Simulation summary

(100) HgZn2Si3As6 surface (space group Fdd2) / r2SCAN / VBM depth below vacuum: 5.36 eV
Y5Ge3C (space group P63/mcm), (11-20) surface / PBEsol / surface energy σ: 1.26 J/m²
radium nitride Ra2N (space group P-3m1), (01-13) facet / r2SCAN+D4 / WF: 2.23 eV
cadmium titanium oxide CdTiO3 (space group Pnma), (120) facet / r2SCAN / surface energy σ: 1.10 J/m²
gold gallium aluminum silicide Au5Ga6Al6Si (space group Cm) / r2SCAN / calculated band gap: 0.00 eV
ordered Mg0.2Hg0.8Te0.2Se0.8 (space group I-4) / r2SCAN+rVV10 / modulus of elasticity in shear: 13 GPa / tensile modulus: 37 GPa
TlAg31O16N16S8 (space group P1) / r2SCANh / enthalpy of formation: -0.05 eV/atom
Cd2GeS4 (space group Fd-3m) / HSE06 with spin-orbit coupling / minimum direct gap minus fundamental gap from HSE06 with spin-orbit coupling: 0.00 eV / decrease in the HSE06 bandgap on including SOC: 0.01 eV
calcium silver nitride Ca5Ag2N4 (space group P4/ncc) / r2SCAN / crystal density: 3.76 g cm⁻³ / decomposition energy ΔEd (compound minus competing phases): 57 meV atom⁻¹ / atomization energy per atom: 3.90 eV/atom
gallium chromium oxide GaCrO3 (space group R32), (01-12) facet / r2SCAN+U / surface energy σ: 1.58 J/m²
actinium cobalt silicide AcCo2Si2 (space group P2_1/c), (011) facet, treated as non-magnetic / r2SCAN / surface energy σ: 1.42 J/m²
(112) ordered W0.5Mo0.5 surface (space group Cmmm) / r2SCAN / WF: 4.36 eV
lithium niobium oxide Li2Nb4O11 (space group C2/c) / derived from HSE06, and from the study of self-trapping (r2SCAN, with the carrier's self-interaction removed), with any spin-orbit correction / calculated bandgap with any SOC correction, minus the depth of the hole polaron level: 2.31 eV
calcium lead sulfide CaPb2S3 (space group C2/m) / r2SCAN+rVV10 / modulus of elasticity in shear: 34 GPa / tensile modulus: 87 GPa
(001) TaWSi3P surface (space group Amm2) / r2SCAN / surface energy σ: 2.02 J/m²
gallium chromium telluride GaCr8Te16 (space group P-3m1) / r2SCAN+rVV10 / sliding barrier ΔE_slide: 5.35 meV/Å^2 / interlayer slip barrier (harder-to-shear interface if there are two): 5.35 meV/Å^2
LaDyAl2O6 (space group R32) / r2SCAN (remark: 4f moments left out) / net magnetization: 0.00 μB/atom
magnesium zinc beryllium telluride Mg3ZnBeTe5 (space group P2_1) / r2SCAN+rVV10 / enthalpy of formation: -0.79 eV/atom
tungsten rhenium silicide W7ReSi4 (space group P4/mmm) / r2SCAN / net magnetization: 0.00 μB/atom
Co-Ni compound Co2Ni5 (space group C2/c) / r2SCAN / mean atomic volume: 10.6 A^3/atom
alpha-HgS / G0W0 with spin-orbit coupling / calculated band gap: 2.34 eV [experimental value: band gap 2.1 eV (cinnabar (alpha), direct)]
DyTm3O6 (space group Ia-3) / r2SCAN (remark: 4f levels left out) / calculated Eg^dir: 4.67 eV
La2Ir (space group R-3m) / r2SCAN (remark: the magnetic order is undecided) / net magnetization: 0.13 μB/atom
Ta43Se7S10 (space group C2/m) / r2SCAN+rVV10 / mean atomic volume: 17.6 A^3/atom